Simulation summary

ScCo2ZnGe2 [P-3m1], Cd substituting for Zn, 1 in 6 | DFT-r2SCAN | substitutional energy 1.37 eV
CsMg$_{2}$Cd$_{2}$As$_{3}$ (cesium magnesium cadmium arsenide) [Pmmm, #47], mercury dopant on a cadmium site ($\mathrm{Hg_{Cd}}$), 1 in 8 | PET-OMat-S (machine-learned potential) | substitutional energy 0.45 eV
FeAl$_{3}$ intermetallic [P4$_{2}$/mnm, #136], osmium dopant on an iron site ($\mathrm{Os_{Fe}}$), 1 in 8 | DFT-r2SCAN | substitutional energy -0.85 eV
B1 InAs, nickel dopant on an indium site ($\mathrm{Ni_{In}}$), 1 in 16 | DFT-r2SCAN (remark: doubtful) | substitutional energy 0.44 eV
Cu$_{2}$GeSe$_{3}$ [P31m, #157], aluminum dopant on a germanium site ($\mathrm{Al_{Ge}}$), 1 in 6 | PET-MAD-S 1.6 (machine-learned potential) | substitutional energy -2.22 eV
InBiTe$_{2}$ (indium bismuth telluride) [R3m, #160], thallium dopant on an indium site ($\mathrm{Tl_{In}}$), 1 in 7 | DFT-HSE06 | substitutional energy -0.32 eV
delta-FeAl$_{3}$Si$_{2}$ [Pbcn, #60], zinc dopant on an iron site ($\mathrm{Zn_{Fe}}$), 1 in 4 | DFT-PBEsol | substitutional energy 3.27 eV
chalcopyrite AgAlSe2 [I-42d], Pb substituting for Ag, 1 in 10 | optB86b-vdW (remark: doubtful: it includes the strain energy of another functional's geometry) | substitutional energy 1.34 eV
Mo$_{7}$CrN$_{8}$ (molybdenum chromium nitride) [P3m1, #156], tungsten dopant on a molybdenum site ($\mathrm{W_{Mo}}$) (site 3 of 3), 1 in 14 | DFT-HSE06 (remark: doubtful: it includes the strain energy of another functional's geometry) | substitutional energy 0.36 eV
TiNb$_{3}$Co$_{7}$Cu intermetallic [R3m, #160], silver dopant on a copper site ($\mathrm{Ag_{Cu}}$), 1 in 4 | DFT-PBEsol | substitutional energy 1.43 eV
Nb$_{5}$Se$_{4}$ (niobium selenide) [I4/m, #87], lead dopant on a niobium site ($\mathrm{Pb_{Nb}}$) (7-fold site), 1 in 15 | PET-OMat-S (machine-learned potential) | substitutional energy 2.80 eV
MgAu$_{6}$ intermetallic [P4/mmm, #123], indium dopant on a gold site ($\mathrm{In_{Au}}$) (8-fold site), 1 in 24 | SCAN+rVV10 (remark: doubtful: it includes the strain energy of another functional's geometry) | substitutional energy -0.86 eV
4H(a)-TaSe$_{2}$, tin dopant on a selenium site ($\mathrm{Sn_{Se}}$) (site 1 of 4), 1 in 32 | HSE06+D3(BJ) (remark: doubtful: the cells may differ in a second way, such as a distortion that only some of them made, so their differences needn't come from the stated change) | substitutional energy 1.43 eV
K2NiF4-type Ca2SiO4 [I4/mmm], Pb substituting for Si, 1 in 5 | rev-vdW-DF2 (remark: doubtful: it includes the strain energy of another functional's geometry) | substitutional energy 8.59 eV
Ag$_{2}$CdSiS$_{2}$Se$_{2}$ [C2, #5], tellurium dopant on a selenium site ($\mathrm{Te_{Se}}$), 1 in 8 | DFT (LDA) (remark: doubtful: it includes the strain energy of another functional's geometry) | substitutional energy 0.51 eV
Ba$_{2}$Mg$_{3}$Zn intermetallic [R-3m, #166], copper dopant on a magnesium site ($\mathrm{Cu_{Mg}}$), 1 in 12 | DFT-r2SCAN | substitutional energy 0.50 eV